Computed values

At the HSE06 (partly with r2SCAN force constants) + T-matrix and Boltzmann transport level, Er on Zn's site in ZnInGaO4 (R3m) (ordered model, charge +1, no free-carrier scattering, 1e20 defects/cm³) (remark: the same calculation in r2SCAN missed its lab check on dopants that give free carriers; the defect's scattering is probably a little low; the real, disordered material conducts heat much less well) shows a mean inverse phonon lifetime at 0.5 THz from defect-induced force-constant changes alone of 0.029 ns⁻¹, a mean inverse phonon lifetime at 1 THz from defect-induced force-constant changes alone of 0.43 ns⁻¹ and a mean inverse phonon lifetime at 1.5 THz from defect-induced force-constant changes alone of 3.3 ns⁻¹. According to PBEsol (partly with r2SCAN force constants) + T-matrix and Boltzmann transport, the Pb_Zn defect in ZnO (neutral, 1e20 defects/cm³) (remark: the same calculation in r2SCAN missed its lab check; the longest shear waves are probably too slow) has a mean inverse phonon lifetime at 0.5 THz from defect-induced force-constant changes alone of 0.098 ns⁻¹ and a mean inverse phonon lifetime at 1 THz from defect-induced force-constant changes alone of 1.9 ns⁻¹.